DFT results

At the HSE06 on r2SCAN geometries level, an O atom (neighbours Ga at 1.87 Å (which has 5 O), Zn at 1.92 Å (4 O), Zn at 1.96 Å (4 O); 2.66 Å from the defect) at an O vacancy holding two H (charge +1; as two H on metals; the missing O was bonded to 1 Ga and 2 Zn; nearest metals Zn at 1.7 Å, Zn at 2.6 Å, Ga at 3.5 Å, Zn at 3.5 Å and Zn at 3.5 Å) in amorphous InGaZnO4 (a-InGaZnO4) (remark: a learned potential made the glass; this form is never the stable one in HSE06) shows a local s spin magnetization inside the PAW sphere of 0.004 electrons and an atomic p spin population (PAW sphere) of 0.058 electrons.